{"compound": "dissociation of adsorbed HCN into adsorbed CH and N on N-precovered Ir(111) (3.9 N atoms per nm²)", "system": "simulation cell of 1.03 nm² in the surface plane", "method": "rev-vdW-DF2", "remark": "not checked against measurements", "reaction energy relative to isolated adsorbed species, without coadsorbate interactions [eV]": -0.29}
{"compound": "reaction Rh(MeCp)* → Rh(cyclo[C(CH2)CHCHCHCH])* + H* on Rh(211) precovered with 5.6 O per nm²", "system": "simulation cell of 1.07 nm² in the surface plane", "method": "r2SCAN+rVV10//rev-vdW-DF2", "remark": "this method puts whole depositions too far uphill; the search may have missed a lower arrangement of the layer; the slab's lower magnetic state isn't used", "reaction energy relative to isolated adsorbed species, without coadsorbate interactions [eV]": -0.23}